1. SrCuGe in P-6m2, (11-20) surface, 6.2 Å film: r²SCAN+D3(BJ)+SOC density of states within about 0.2 eV of the Fermi energy 0.626 states/eV per atom
2. FeTi<sub>2</sub> (0 0 1) surface in #139, slab thickness = 9.4 Å: r²SCAN+rVV10 (remark: doubtful) E<sub>vac</sub> − E<sub>F</sub> 3.83 eV
3. RhIrBaB<sub>2</sub> (1 0 0) surface in #119, slab thickness = 5.8 Å: HSE12s E<sub>vac</sub> − E<sub>F</sub> 3.81 eV
4. L12 PtFe<sub>3</sub>, Ni-for-Pt substitution, 1/8 substitution: MACE-MPA-0 (machine-learned potential) substitutional energy 0.60 eV
5. A15 AuTi<sub>3</sub>, Mo-for-Au substitution, x_Mo = 25%: DFT (r2SCAN) density of states within about 0.4 eV of the Fermi energy 1.208 states/eV per atom
6. Nb3GaC2 in P63/mmc, Hf substituting for Nb (3-fold site), 1 in 24: TM density of states within about 0.4 eV of the Fermi energy 0.319 states/eV per atom
7. CdSrRaSb<sub>2</sub> in #36: SCAN+rVV10 (remark: doubtful: it includes the strain energy of another functional's geometry) formation energy -0.95 eV/atom
8. Ga<sub>3</sub>InN<sub>2</sub>As<sub>2</sub> in #160, O-for-N substitution (next to 4 Ga), x_O = 25%: DFT (r2SCAN) (remark: doubtful) total magnetic moment per cell 0.247 μ_B, largest single-site spin moment (m<sub>max</sub>) 0.060 μ_B
9. AlCsSe<sub>2</sub> (0 0 1) surface in #15, slab thickness = 5.5 Å: DFT (r2SCAN) surface energy γ 0.42 J m-2
10. AuTi<sub>3</sub>N in #221, neutral Au monovacancy, cell size N<sub>atoms</sub> = 35: hybrid DFT (HSE06) total magnetic moment per cell 5.222 μ_B, largest single-site spin moment (m<sub>max</sub>) 0.620 μ_B
11. AuRuTa (1 1 0) surface in #107, slab thickness = 9.3 Å: hybrid DFT (HSE06) (remark: doubtful: it includes the strain energy of another functional's geometry) surface energy γ 2.24 J m-2
12. VHfS<sub>2</sub>Se<sub>2</sub> in #12, freestanding sheet, 1-layer: HSE06+D3(BJ) (remark: doubtful: the cells may be in different spin or electronic states, so their differences needn't come from the stated change) magnetization M 0.17 μB/atom
13. CdPt<sub>2</sub>Ca<sub>2</sub>, (010)-oriented film, thickness ≈ 9 Å, Au substituted for the outermost Pt: mBEEF (remark: doubtful) density of states within about 0.2 eV of the Fermi energy 0.448 states/eV per atom
14. RhTeBr, S substituting for Br in a sheet, 1 in 12: hybrid DFT (HSE06) calculated max. energy gap near E<sub>F</sub> 1.054 eV, calculated energy gap between occupied and unoccupied states 1.054 eV, total magnetic moment per cell 1 μ_B, largest single-site spin moment (m<sub>max</sub>) 0.363 μ_B
15. CdMg4ZnTe6 in Cm: DFT (r2SCAN) mean bond length at the Zn site for 4-fold coordination 2.691 angstrom, mean bond length at the Mg site for 4-fold coordination 2.793 angstrom
16. L21 AlCu<sub>2</sub>Ti: r²SCAN+SOC density of states within about 0.4 eV of the Fermi energy 0.406 states/eV per atom
17. Sc2Ag2C in R-3m, (11-20) surface, 9.7 Å film: HSEsol E<sub>vac</sub> − E<sub>F</sub> 2.97 eV
18. Co<sub>4</sub>Fe<sub>5</sub> (1 0 0) surface in #139, slab thickness = 8.4 Å: DFT (r2SCAN) density of states within about 0.2 eV of the Fermi energy 0.589 states/eV per atom, spin polarisation in the vicinity of the Fermi level -58.58 %, largest single-site spin moment (m<sub>max</sub>) 3.213 μ_B
19. Nb4WGe3 in C2/c, neutral Ge vacancy (next to 8 Nb and 2 W), 32-atom cell: DFT (r2SCAN) mean outward relaxation of the nearest neighbours around the defect -0.043 angstrom, maximum host-atom displacement Δr<sub>max</sub> 0.175 angstrom
20. In<sub>5</sub>AgLa in #123, Sr-for-La substitution, 1/4 substitution: hybrid DFT (HSE06) (remark: doubtful: it includes the strain energy of another functional's geometry) substitutional energy 0.96 eV
21. HfY<sub>2</sub>CaP<sub>4</sub> in #10, neutral Y monovacancy (site 2 of 2), 32-site supercell, all Δμ = 0 relative to the elemental phases: hybrid DFT (HSE06) (remark: doubtful: it includes the strain energy of another functional's geometry) formation energy E<sub>f</sub> 8.26 eV
22. Ga<sub>2</sub>Y<sub>4</sub>N in #139: DFT (PBEsol) volume per atom 22.6 Å³ per atom
23. Sn<sub>2</sub>NbS<sub>6</sub>, freestanding sheet: WC density of states within about 0.4 eV of the Fermi energy 0.241 states/eV per atom
24. TiV2C2, (11-20) film, about 7 Å thick (on the ordered crystal's own axes), with Mo for the outermost Ti: DFT (r2SCAN) magnetization M 0.18 μB/atom
25. BiCaSrKO<sub>5</sub> in #44: MACE-MPA-0 (machine-learned potential) (remark: doubtful: the cell and its end members may not have kept one structure) excess enthalpy over a mechanical mixture of Immm KSr<sub>2</sub>BiO<sub>5</sub> and Immm KCa<sub>2</sub>BiO<sub>5</sub> 7.560 meV/atom
26. V<sub>2</sub>Pd<sub>3</sub>S<sub>8</sub> in #164, freestanding sheet, 2-layer stack: r²SCAN+D3(BJ) calculated E<sub>g</sub>^dir 1.566 eV
27. Ni<sub>3</sub>Ru<sub>5</sub> (11-20) surface in #187, slab thickness = 5.3 Å: DFT (PBEsol) density of states within about 0.2 eV of the Fermi energy 1.693 states/eV per atom
28. SnFeMnTa in #216: r²SCAN+rVV10 (remark: doubtful) m<sub>e</sub>* 1.51 m_0
29. Ni<sub>3</sub>Cs<sub>2</sub>S<sub>4</sub> in #69, neutral S on the Ni site (site 2 of 2), 36-site supercell, all Δμ = 0 relative to the elemental phases: DFT (LDA) (remark: doubtful: it includes the strain energy of another functional's geometry) formation energy E<sub>f</sub> 1.41 eV
30. AlFe<sub>2</sub>W in #123: hybrid DFT (HSE06) calculated band-gap energy 0.00 eV
31. Zn2SnSiAs4 in I-42m, (100) surface, 14.2 Å film: DFT (r2SCAN) surface energy γ 0.86 J m-2
32. Mg<sub>3</sub>Sr<sub>2</sub>BaO<sub>6</sub> in #5: hybrid DFT (HSE06) mass per unit volume 4.217 g cm⁻³, nearest-neighbor distance averaged over all atoms 2.090 angstrom, a-axis lattice constant 10.02 angstrom, b-axis lattice constant 5.736 angstrom, unit-cell parameter c 6.601 angstrom, interaxial angle β in the conventional cell 90.88 degrees